{"compound": "reaction cymene* + O* → cyclo[C(C(CH3)2)CHCHC(CH3)CHCH]* + OH* on Ru(10-11)", "system": "cymene: p-cymene", "method": "harmonic transition-state theory on RPBE//rev-vdW-DF2", "remark": "the barrier may be too low, as DFT didn't follow the whole path", "log10 of the forward rate constant in s⁻¹ (200 °C, per site at unit coverages)": 1.1, "log10 of the forward rate constant in s⁻¹ (300 °C, per site at unit coverages)": 3.2, "log10 of the forward rate constant in s⁻¹ (400 °C, per site at unit coverages)": 4.7, "log10 of the backward rate constant in s⁻¹ (300 °C, per site at unit coverages)": 6.0}
{"compound": "CH₂CH(CH₂)O* dissociation to CH₂CH(CH)O* + H* at the (111) surface of molybdenum", "method": "harmonic transition-state theory on RPBE//rev-vdW-DF2", "log10 of the forward rate constant in s⁻¹ (200 °C)": 3.5, "log10 of the forward rate constant in s⁻¹ (300 °C)": 5.1, "log10 of the forward rate constant in s⁻¹ (400 °C)": 6.2, "log10 of the backward rate constant in s⁻¹ (300 °C, per site at unit coverages)": 4.4}